ZnInGaO4 (R3m), Au on Ga's site, ordered model, neutral, 1e20 defects/cm³, averaged over directions by HSE06 (partly with r2SCAN force constants) + T-matrix and Boltzmann transport (remark: the same calculation in r2SCAN missed its lab check; the real, disordered material conducts heat much less well) => lattice thermal conductivity at 300 K (free paths limited by boundaries to 20 nm) 4.82 W/(m K), lattice thermal conductivity at 300 K (free paths limited by boundaries to 100 nm) 7.59 W/(m K), lattice thermal conductivity at 300 K (free paths limited by boundaries to 1000 nm) 11.9 W/(m K)
zinc-blende AlP (F-43m), As at the Al position, q = +2, defect density 1×10²⁰ cm⁻³, without phonon-carrier scattering by r2SCAN + T-matrix and Boltzmann transport (remark: this method missed its lab check on dopants that give free carriers) => lattice thermal conductivity at 300 K (with only the defect's mass change) 61.0 W/(m K)
4H-SiC (P63mc), Sc on C's site, 4H polytype, hexagonal (h) C site, charge +1, Sc relaxed off the site, like an interstitial beside a vacancy, no free-carrier scattering, averaged over directions by HSE06 (partly with r2SCAN force constants) + T-matrix and Boltzmann transport (remark: the same calculation in r2SCAN missed its lab check on dopants that give free carriers; the defect's scattering is probably a little low; rough, as it's largely extrapolated to long waves; from a small supercell, whose images affect the defect strongly) => lattice thermal conductivity at 300 K (1e21 defects/cm³) 76.3 W/(m K)
GaN, F at the N position, neutral, off-site F, vacancy–interstitial-like, directionally averaged by r2SCAN + T-matrix and Boltzmann transport (remark: this method missed its lab check; rough, as it's largely extrapolated to long waves; rough, as an atom is too loosely held to be harmonic) => lattice thermal conductivity at 300 K (1e21 defects/cm³) 21.9 W/(m K)
zinc-blende AlAs (F-43m), F on As's site, charge +2, F relaxed off the site, no free-carrier scattering, 1e20 defects/cm³ by HSE06 (partly with r2SCAN force constants) + T-matrix and Boltzmann transport (remark: the same calculation in r2SCAN missed its lab check on dopants that give free carriers; the defect's scattering is probably a little low) => lattice thermal conductivity at 300 K (with only the defect's force-constant change) 24.6 W/(m K)
OZn, P at the O position, -1 charge state, excluding phonon scattering by free carriers, isotropic average by r2SCAN + T-matrix and Boltzmann transport (remark: this method missed its lab check on dopants that give free carriers; the defect's scattering is probably a little low; the change in the bonds probably reaches beyond the atoms calculated) => lattice thermal conductivity at 300 K (1e17 defects/cm³) 48.1 W/(m K), lattice thermal conductivity at 300 K (1e18 defects/cm³) 47.8 W/(m K), lattice thermal conductivity at 300 K (1e19 defects/cm³) 45.5 W/(m K), lattice thermal conductivity at 300 K (1e20 defects/cm³) 33.8 W/(m K), lattice thermal conductivity at 300 K (1e21 defects/cm³) 16.1 W/(m K)
zinc-blende GaP (F-43m), As on Ga's site, charge +2, no free-carrier scattering, 1e20 defects/cm³ by PBEsol (partly with r2SCAN force constants) + T-matrix and Boltzmann transport (remark: the same calculation in r2SCAN missed its lab check on dopants that give free carriers; the defect's scattering is probably a little low) => lattice thermal conductivity at 300 K (free paths limited by boundaries to 20 nm) 7.03 W/(m K), lattice thermal conductivity at 300 K (free paths limited by boundaries to 100 nm) 17.3 W/(m K), lattice thermal conductivity at 300 K (free paths limited by boundaries to 1000 nm) 42.1 W/(m K)
monoclinic HfO<sub>2</sub>, O vacancy, threefold O site, neutral, 1e20 defects/cm³, axes a < b < c by r2SCAN + T-matrix and Boltzmann transport (remark: this method missed its lab check; the host's anharmonic force constants fit less well than usual; a lower structure may have been missed; this charge state may not be the stable one) => lattice thermal conductivity at 300 K (along a) 11.8 W/(m K), lattice thermal conductivity at 300 K (along b) 12.6 W/(m K), lattice thermal conductivity at 300 K (perpendicular to a and b) 10.0 W/(m K)
MgO, B at the Mg position, charge state +1, off-center B, free-carrier scattering neglected, defect concentration 1×10²⁰ cm⁻³ by PBEsol (partly with r2SCAN force constants) + T-matrix and Boltzmann transport (remark: the same calculation in r2SCAN missed its lab check on dopants that give free carriers; the defect's scattering is probably a little low) => lattice thermal conductivity at 300 K (free paths limited by boundaries to 20 nm) 15.7 W/(m K), lattice thermal conductivity at 300 K (free paths limited by boundaries to 100 nm) 24.1 W/(m K), lattice thermal conductivity at 300 K (free paths limited by boundaries to 1000 nm) 32.4 W/(m K)
beta-N<sub>4</sub>Si<sub>3</sub>, La at the Si position, q = -1, La relaxed into a vacancy–La_i-like complex, phonon–electron scattering omitted, n<sub>def</sub> = 1 × 10^20 cm^-3, directional avg. by r2SCAN + T-matrix and Boltzmann transport (remark: this method missed its lab check on dopants that give free carriers; this method makes the pure crystal's conductivity far too high) => lattice thermal conductivity at 300 K (with only the defect's mass change) 78.1 W/(m K)
zinc-blende GaAs (F-43m), C on As's site, charge -1, no free-carrier scattering, 1e20 defects/cm³ by PBEsol (partly with r2SCAN force constants) + T-matrix and Boltzmann transport (remark: the same calculation in r2SCAN missed its lab check on dopants that give free carriers; the defect's scattering is probably a little low) => lattice thermal conductivity at 300 K (with only the defect's force-constant change) 28.7 W/(m K)
AlN, Fe interstitial, zero charge, 2 unpaired e⁻, directional avg. by HSE06 (partly with r2SCAN force constants) + T-matrix and Boltzmann transport (remark: the same calculation in r2SCAN missed its lab check; leaves out scattering by the defect's spin or reorientation) => lattice thermal conductivity at 300 K (1e17 defects/cm³) 339 W/(m K), lattice thermal conductivity at 300 K (1e18 defects/cm³) 330 W/(m K), lattice thermal conductivity at 300 K (1e19 defects/cm³) 274 W/(m K), lattice thermal conductivity at 300 K (1e20 defects/cm³) 143 W/(m K), lattice thermal conductivity at 300 K (1e21 defects/cm³) 48.2 W/(m K)
Ge, Ru at a substitutional site, electrically neutral, 1x10^20 defects/cc by PBEsol (partly with r2SCAN force constants) + T-matrix and Boltzmann transport (remark: the same calculation in r2SCAN missed its lab check; from a small supercell, whose images affect the defect strongly; the host's gap nearly or wholly closes in this functional; sensitive to a small gap between the defect's levels) => lattice thermal conductivity at 300 K (with only the defect's mass change) 47.5 W/(m K), lattice thermal conductivity at 300 K (with only the defect's force-constant change) 39.7 W/(m K)
beta-Ga<sub>2</sub>O<sub>3</sub> (C2/m), W at the Ga position, octahedral Ga site, +3 charge state, free-carrier scattering neglected, directionally averaged by r2SCAN + T-matrix and Boltzmann transport (remark: this method missed its lab check on dopants that give free carriers; the defect's scattering is probably a little low; the change in the bonds probably reaches beyond the atoms calculated) => lattice thermal conductivity at 300 K (1e17 defects/cm³) 18.7 W/(m K), lattice thermal conductivity at 300 K (1e18 defects/cm³) 18.5 W/(m K), lattice thermal conductivity at 300 K (1e19 defects/cm³) 16.8 W/(m K), lattice thermal conductivity at 300 K (1e20 defects/cm³) 10.8 W/(m K), lattice thermal conductivity at 300 K (1e21 defects/cm³) 4.69 W/(m K)
InP, Sn at the In position, q = +1, defect density 1×10²⁰ cm⁻³, without phonon-carrier scattering by PBEsol (partly with r2SCAN force constants) + T-matrix and Boltzmann transport (remark: the same calculation in r2SCAN missed its lab check on dopants that give free carriers; the defect's scattering is probably a little low) => lattice thermal conductivity at 300 K (free paths limited by boundaries to 20 nm) 4.28 W/(m K), lattice thermal conductivity at 300 K (free paths limited by boundaries to 100 nm) 10.8 W/(m K), lattice thermal conductivity at 300 K (free paths limited by boundaries to 1000 nm) 25.4 W/(m K)
corundum (Al<sub>2</sub>O<sub>3</sub>), Cd at the Al position, q = -1, defect density 1×10²⁰ cm⁻³, without phonon-carrier scattering by PBEsol (partly with r2SCAN force constants) + T-matrix and Boltzmann transport (remark: the same calculation in r2SCAN missed its lab check on dopants that give free carriers; the defect's scattering is probably a little low; may not be converged in the phonon mesh) => lattice thermal conductivity at 300 K (perpendicular to c) 26.0 W/(m K), lattice thermal conductivity at 300 K (along c) 26.3 W/(m K)
AlSb, Be at the Al position, defect charge -1, carrier-phonon scattering not included by r2SCAN + T-matrix and Boltzmann transport (remark: this method missed its lab check on dopants that give free carriers; the defect's scattering is probably a little low) => lattice thermal conductivity at 300 K (1e17 defects/cm³) 62.8 W/(m K), lattice thermal conductivity at 300 K (1e18 defects/cm³) 62.5 W/(m K), lattice thermal conductivity at 300 K (1e19 defects/cm³) 60.1 W/(m K), lattice thermal conductivity at 300 K (1e20 defects/cm³) 46.9 W/(m K), lattice thermal conductivity at 300 K (1e21 defects/cm³) 25.5 W/(m K)
bixbyite In<sub>2</sub>O<sub>3</sub>, Cu at the In position, In site with S<sub>6</sub> symmetry, neutral charge state, 2 unpaired electrons, defect concentration 1×10²⁰ cm⁻³ by r2SCAN + T-matrix and Boltzmann transport (remark: this method missed its lab check; leaves out scattering by the defect's spin or reorientation) => lattice thermal conductivity at 300 K (free paths limited by boundaries to 20 nm) 3.65 W/(m K), lattice thermal conductivity at 300 K (free paths limited by boundaries to 100 nm) 6.10 W/(m K), lattice thermal conductivity at 300 K (free paths limited by boundaries to 1000 nm) 10.3 W/(m K)
Si, Co at a substitutional site, charge-neutral paramagnetic centers with 1 unpaired electron, N<sub>def</sub> = 1×10^20 cm^-3 by HSE06 (partly with r2SCAN force constants) + T-matrix and Boltzmann transport (remark: the same calculation in r2SCAN missed its lab check; leaves out scattering by the defect's spin or reorientation; rough, as its electronic state depends on the k-points) => lattice thermal conductivity at 300 K (with only the defect's mass change) 127 W/(m K), lattice thermal conductivity at 300 K (with only the defect's force-constant change) 52.4 W/(m K)
cubic diamond (C), Be at a substitutional site, q = -2, defect density 1×10²⁰ cm⁻³, without phonon-carrier scattering by HSE06 (partly with r2SCAN force constants) + T-matrix and Boltzmann transport (remark: the same calculation in r2SCAN missed its lab check on dopants that give free carriers; from a small supercell, whose images affect the defect strongly) => lattice thermal conductivity at 300 K (with only the defect's mass change) 2430 W/(m K), lattice thermal conductivity at 300 K (with only the defect's force-constant change) 1420 W/(m K)
α-BeO, C at the Be position, q = -4, C relaxed into a vacancy–C_i-like complex, phonon–electron scattering omitted, n<sub>def</sub> = 1 × 10^20 cm^-3, directional avg. by PBEsol (partly with r2SCAN force constants) + T-matrix and Boltzmann transport (remark: the same calculation in r2SCAN missed its lab check on dopants that give free carriers; the defect's scattering is probably a little low) => lattice thermal conductivity at 300 K (with only the defect's force-constant change) 96.3 W/(m K)